ThCu2Cs2S4 in C2/m; an optimally tuned hybrid (PBE-based, with a spin-orbit correction); calculated direct–fundamental bandgap difference (optimally tuned hybrid functional): 0.00 eV
beta-TaLi3O4; an optimally tuned hybrid (PBE-based, with a spin-orbit correction); calculated direct–fundamental bandgap difference (optimally tuned hybrid functional): 0.07 eV
ZnAgLiGeO4 in Pc; an optimally tuned hybrid (PBE-based, with a spin-orbit correction); calculated direct–fundamental bandgap difference (optimally tuned hybrid functional): 0.42 eV